DFT results

Ti3FeIr2 (space group P4/mmm, #123), (101) surface plane, slab thickness = 11.2 Å; BLYP (remark: doubtful: it includes the strain energy of another functional's geometry); surface energy 2.09 J/m2
PtSbAs (space group P213, #198), (001) surface plane, slab thickness = 6.2 Å; rMS-RPBEl (remark: doubtful: it includes the strain energy of another functional's geometry); surface energy 0.82 J/m2
InBiO2 (space group R-3m, #166); HSE03; density of states within about 0.4 eV of the Fermi level 0.118 states/eV per atom
Hf4Pd2Ag3Au3 (space group I4mm, #107); r2SCAN; formation energy -0.51 eV/atom
Ti2Co3Ir3 (space group R-3m, #166); r2SCAN+SOC; density of states within about 0.4 eV of the Fermi level 0.996 states/eV per atom
Ta3TiC4 (space group R-3m); r2SCAN; formation energy -0.85 eV/atom
Sc2HfIr2 (space group P-3m1, #164), neutral B interstitial, cell size N_atoms = 45; HSE06; density of states within about 0.4 eV of the Fermi level 0.492 states/eV per atom
YLuAu6 (space group Pmm2, #25); PBEsol; bulk modulus 130 GPa
ordered Al0.5In0.5B2NSb2 (space group Cm, #8); MACE-MPA-0 (machine-learned potential); bulk modulus 73 GPa
TiVCrMn (space group F-43m, #216), (110) surface plane, slab thickness = 4.1 Å; r2SCAN; surface energy 2.80 J/m2
Tl4Br3At (space group Cmmm, #65); HISS; computed widest gap near the Fermi level 2.635 eV; computed gap between filled and empty levels 2.635 eV
C14 Be2Re, (10-10) surface plane, slab thickness = 3.8 Å; PBEsol; surface energy 3.89 J/m2